Compound; Space group; Case; Method; Remark; Result
bare monoclinic ZrO2(-111); -; C atom (bonded to H and 3 F) of intact adsorbed CHF3, coverage 0.75 per nm²; HSE06 ΔSCF on r²SCAN+rVV10 geometries; "not checked against measurements; less sure, as electrons probably drifted into a level that the hole pulls down"; core-level C 1s binding-energy shift (relative to C bonded to H and 3 F in gaseous CHF3) -1.16 eV
4H-SiC; P63mc; C on Si's site next to C on Si's site, 4H polytype, charge +2, on the Si site with 4 C at 1.88 to 1.89 Å, atom: C with 4 C at 1.49 to 1.85 Å, part of the defect; r²SCAN ΔSCF; such values missed their lab check; "core-level C 1s binding-energy shift (relative to the mean over C's sites in the perfect crystal) 4.38 eV; initial-state part of the C 1s shift (relative to the mean over C's sites in the perfect crystal) 4.51 eV; final-state (screening) part of the C 1s shift (relative to the mean over C's sites in the perfect crystal) -0.13 eV"